DFT results

At the r2SCAN meta-GGA level, Ti₂OF₅ (space group I4/mmm, #139) shows a calculated band-gap energy of 0.00 eV.
At the r2SCAN meta-GGA level, GaV₂C (space group P6₃/mmc, #194) shows a calculated band-gap energy of 0.00 eV.
At the HSE06 hybrid DFT level, a substitutionally disordered alloy of LaVₓSc₁₋ₓO₃ (x = 0.625) (space group P2₁/c, #14) shows a calculated band-gap energy of 2.72 eV.
According to HSE06 hybrid DFT, a substitutionally disordered alloy of Ca₁.₅Sr₂.₅IrO₆ (space group R3̄c, #167) has a calculated band-gap energy of 1.29 eV.
According to r2SCAN meta-GGA, Li7TaO6 (space group R3) has a calculated band-gap energy of 5.01 eV.
According to r²SCAN+U, CaFe4O6 (space group Cmcm) has a calculated band-gap energy of 1.00 eV.
According to r²SCAN+rVV10, Sb (space group Im3̄m, #229) has a calculated band-gap energy of 0.00 eV. As measured, Sb (amorphous) has a band gap of 0.1 eV.
According to r2SCAN meta-GGA, orthorhombic perovskite GaGdO₃ has a calculated band-gap energy of 4.65 eV.
According to HSE06 hybrid DFT, a substitutionally disordered alloy of BaₓSr₁₋ₓMoO₄ (x = 0.75) (space group I4₁/a, #88) has a calculated band-gap energy of 5.49 eV.
According to HSE06 hybrid DFT, a random alloy of V0.9Ti0.1O2 (space group Pnma) has a calculated band-gap energy of 2.43 eV.
At the r2SCAN meta-GGA level, LiNbO3-type MgTiO3 (space group R3c) shows a calculated band-gap energy of 3.89 eV. In experiments on MgTiO3 (geikielite, R-3), the band gap is 3.7 eV.
According to HSE06 hybrid DFT, a random alloy of Mg2.625Sn0.375N2 (space group Ia-3) has a calculated band-gap energy of 0.93 eV.